{"formula": "RuCd3Na3O8", "sg": "R-3m", "xc": "r2SCAN meta-GGA", "energy of formation [eV per atom]": -1.30}